| compound | space group | system | method | remark | result |
|---|---|---|---|---|---|
| Si(111) with a full monolayer of H in on-top sites | - | band of the Si-H stretch of SiH bonded to three Si (one mode per cell) at the reacting site before the step Si-H* + HfCl4 → Si-HfCl3* + HCl, computational cell 1.2 nm² in area | rev-vdW-DF2 | not checked against measurements | I_IR per cell (E ⊥ surface) 15 km/mol |
| interstitial F at the Σ7 (321)[-111] symmetric tilt grain boundary in CsCl-type NiAl | - | one solute per 0.92 nm² of boundary area | GGA-PBEsol | not checked against measurements | Rice-Wang strengthening energy per solute atom (positive = strengthening, negative = embrittling), solute in its most stable site on either fracture surface -2.67 eV |
| ruthenium aluminide (RuAl) | Pm3̄m, no. 221 | In at the Al position | LAK + defect scattering theory | not checked against measurements | specific residual resistivity (dilute limit) 0.672 μΩ cm per at.% |
| bare Pt(111) | - | inhibitor layer of (dimethylamino)trimethylsilane (bound by SiMe3(NMe2) → SiC5H14N* + ½ H2), 1.67 nm² cell | optB88-vdW//r²SCAN+rVV10 | r2SCAN+rVV10 missed its lab check on layers' densities and losses | reaction energy per additional molecule on increasing the coverage from 0 to 0.6 nm⁻² -1.26 eV; reaction energy per additional molecule on increasing the coverage from 0.6 to 1.2 nm⁻² -1.11 eV; reaction energy per additional molecule on increasing the coverage from 1.2 to 1.8 nm⁻² -1.02 eV; reaction energy per additional molecule on increasing the coverage from 1.8 to 2.4 nm⁻² -0.03 eV |
| hydroxylated monoclinic HfO₂(1̄11) surface (2.3 terminal OH/nm², 2.3 bridging OH/nm²) | - | Hf atom (in C4H12HfN2; bonded to 2 N, and to 4 O of the surface) of the adsorbed product of the step O-H* + O-Hf(NMe2)3* → (O)2Hf(NMe2)2* + HNMe2 (earlier: Hf(NMe2)4 binds at O-H and loses NMe2 as HNMe2), adsorbed at an areal density of 0.76/nm² | PBEsol ΔSCF on r²SCAN+rVV10 geometries | its lab check passed, but had no case like this; its calibration, in a metal, may not carry over; the product may have lower forms; less sure for a transition metal in a compound | E_B(Hf 4f7/2) (adsorbate-free surface E_vac = 0, calibrated to one experimental line) 20.04 eV |
| isolated W adatom on W(110) with 0.25 ML of Mn substituted into the surface layer | - | - | transition-state theory on PBEsol | not checked against measurements; the added element's arrangement is assumed | single-path hopping rate in the most favourable direction at 25 °C 1.3e-15 s⁻¹; single-path hopping rate in the most favourable direction at 100 °C 3.8e-10 s⁻¹; single-path hopping rate in the most favourable direction at 250 °C 0.00065 s⁻¹; single-path hopping rate in the most favourable direction at 400 °C 1.9 s⁻¹ |
| gas-phase reaction V(NEtMe)4 + NH3 → V(NH2)(NEtMe)3 + HNEtMe | - | - | PBE0-D3(BJ) | not checked against measurements; the barrier from the reactants' complex may be much higher | enthalpy of activation at 298 K (one step, relative to separated reactants) 62.0 kJ/mol; entropy of the transition state relative to the separated reactants at 298 K and 1 bar, single step -190 J/(mol K) |
| gas-phase reaction GeH3Et → GeH2Et + H | - | - | r²SCAN-D4//PBE0-D3(BJ) | - | bond dissociation enthalpy at 298 K 343.5 kJ/mol |
| 3C-silicon carbide | F4̄3m, no. 216 | P at an interstitial site, defect charge of +5 | HSE | - | P–C distance to the 2 nearest C neighbors 1.75 angstrom; harmonic phosphorus–carbon stretch constant for the 2 closest carbon atoms 15.0 eV/Å²; interatomic distance r(P–C) to the 3rd through 4th closest C atoms 1.89 angstrom; P–C stretching force constant for the 3rd to 4th nearest C atoms 5.6 eV/Å²; nearest-neighbor P–Si distance 2.39 angstrom; radial force constant of the shortest P–Si pair 9.2 eV/Å² |
| monoclinic (P21/c) Hf0.5Zr0.5O2 with uncompensated vacancies on 1.56% of the O sites | - | stress-free, one quasi-random Hf16Zr16O63 cell | HSE06 on r²SCAN+rVV10 geometries | not checked against measurements | computed E_g (counting any defect levels) 2.39 eV |
| germanium (Ge) | - | substitutional Sn, at the experimental lattice parameters, charge state 0 | r²SCAN | such values missed their lab check; one k-point can split like atoms by about 0.3 eV | initial-state chemical shift of the Ge 2p binding energy with respect to the defect-free host, averaged over 4 atoms located 2.6 Å from the center of the defect -0.14 eV; initial-state chemical shift of the Ge 2p binding energy with respect to the defect-free host, averaged over 11 atoms located 4.0 Å from the center of the defect -0.01 eV; initial-state chemical shift of the Ge 2p binding energy with respect to the defect-free host, averaged over 4 atoms located 4.7 Å from the center of the defect 0.02 eV |
| single Rh adatom at an A step (with a square microfacet) of Cu(111) | - | - | r²SCAN+rVV10 | this method missed its lab check on metal adatoms; one such structure, met by chance | adsorption energy from the free atom, once it has entered or rearranged the surface -5.201 eV |
| one hydrogen atom introduced into the amorphous Ru₅₀Ta₅₀ structure | - | ZPE-uncorrected, 1.83, 1.85 and 1.88 Å from nearby tantalum atoms, at the highest TS of one cell's lowest-barrier percolating path | RPBE on rescaled r²SCAN geometries | the same calculation in r2SCAN missed its lab check on diffusion barriers; for H in metallic glasses such barriers are mostly above the measured ones; a learned potential made the glass | per-atom permeation barrier relative to gaseous H₂ 0.43 eV; activation energy for diffusion 0.57 eV |
| β-Si3N4 | P63/m | Au on Si's site, charge 0, spin 1/2, about C1 symmetry, nucleus: N with 2 Si at 1.73 to 1.74 Å and 1 Au at 2.05 Å, 3.05 Å from the atom with the most spin | HSE | the ground state is unsure; the sign means little, as η is near 1 | ¹⁴N quadrupole coupling constant e²qQ/h 4.66 MHz; electric field gradient asymmetry parameter 0.92 |
| diffusion of the Al self-interstitial along the metastable form of the coincidence interface of Al-terminated θ-CuAl2(001) with Ta-terminated WC-type TaN(0001) | - | 3:15 coincidence cell, rotation angle 15°, TaN strained by 0.1% and -3.7% | GGA-PBEsol | the same calculation in r2SCAN missed its lab check; an idealized interface; the defect's lowest form includes an antisite, and might come apart; the clean interface may be only metastable | activation energy for migration along [010] 1.20 eV; activation energy for migration along [1̄00] 1.20 eV; excess migration barrier over bulk for the easiest direction 0.32 eV; migration barrier in the easiest direction minus the bulk's, plus the segregation energy -1.45 eV |
| AlN(10-10), with one NH2 on each top Al and one H on each top N | - | reaction NH2* + aniline → NHPh* + NH3 (surface group's replacement), 0.93 nm² cell | rev-vdW-DF2//r²SCAN+rVV10 | not checked against measurements; a lower path may exist; includes a rearrangement after desorption | overall activation energy (maximum energy increase from any state to any later state, including desorption) 1.54 eV |
| ordered Hf₀.₅Zr₀.₅O₂ | Pc, no. 7 | Al at the Zr position adjacent to H at an interstitial site, polar orthorhombic phase, Hf and Zr in alternate (001) planes, charge 0, atom: O with 1 H at 0.98 Å, 1 Al at 1.96 Å, 1 Hf at 2.38 Å and 1 Zr at 2.45 Å, 1.0 Å from the defect | PBEsol ΔSCF on r²SCAN geometries | such values missed their lab check | O 1s core-level shift relative to the same site in the perfect crystal 1.67 eV; O 1s core-level shift with respect to the site-averaged pristine bulk value 1.44 eV |
| gas-phase dissociation CrO2H(OiPr)⁺ (rearranged) → CrO2H⁺ (rearranged) + OiPr | - | - | ωB97M-V//ωB97X-D3(BJ) | not checked against measurements; the double hybrid and the other functionals disagree | E_diss at 0 K 3.29 eV |
| CO on Ir(211) | - | - | optB88-vdW//rev-vdW-DF2 | the same calculation in rev-vdW-DF2 missed its lab check on binding energies | ΔG_ads (harmonic approximation, 200 °C, 10 Pa) -1.25 eV; ΔG_ads (harmonic approximation, 300 °C, 10 Pa) -1.02 eV; ΔG_ads (harmonic approximation, 400 °C, 10 Pa) -0.80 eV |
| amorphous In-Ga-Zn oxide (In:Ga:Zn = 4:1:1) | - | Ga atom (neighbours O at 1.81, 1.83, 1.85 and 2.00 Å; nearest metal Ga at 2.83 Å; 2.19 Å from the defect) at an O vacancy (charge +2; the missing O was bonded to 2 In and 1 Ga; nearest metals In at 2.1 Å, In at 2.2 Å, Ga at 2.2 Å, In at 3.2 Å and In at 3.9 Å) | r²SCAN ΔSCF | not checked against measurements; a learned potential made the glass; without the cell's charged background, about 0.2 eV higher per unit of positive charge | Ga 2p BE shift vs. mean Ga BE of the defect-free film 0.41 eV |
| cation-codoped polar orthorhombic HfO₂ containing Lu (6.25% of cation sites) and Nb (6.25% of cation sites) | - | no applied stress, one SQS realization with cell contents Hf₂₈Lu₂Nb₂O₆₄ | DFT-LDA | not checked against measurements | Hill bulk modulus, B_H 233 GPa; Hill-averaged shear modulus 117 GPa |
| aqueous equilibrium [Hf(OH)2(H2O)6]²⁺ + HSO4⁻ + H⁺ ⇌ [Hf(SO4)(H2O)7]²⁺ + H2O | - | ligand, in any protonation state: sulfate | DLPNO-CCSD(T)/CBS//B3LYP-D4 plus ωB97M-V/SMD solvation with no outer waters and a literature proton hydration energy | not checked against measurements, and ωB97M-V/SMD's mean absolute error on binding constants is 8.1 log units | common logarithm of the reaction equilibrium constant at 25 °C 4.4 |
| NO* → N* + O* on the Si-terminated C49-TiSi₂(021) surface (a < c < b) | - | - | optB88-vdW//rev-vdW-DF2 | not checked against measurements; the surface itself rearranges | reaction energy E_rxn, non-interacting separate adsorbates -3.37 eV |
| oxygen vacancy with incorporated hydrogen near the interface between amorphous SiO₂ and the amorphous InGaZnO₄ beneath it | - | within non-crystalline InGaZnO₄, 6.4 Å from interface no. 1 | r²SCAN | one site in one model; one charge is only metastable; the glass itself may hold the carrier; the passivant doesn't stay bonded at the defect; includes a wider rearrangement of the stack; an unsure charge correction; the same calculation in HSE06 missed its lab check | (+3/+1) charge transition level above the VBM of amorphous InGaZnO₄ 2.06 eV |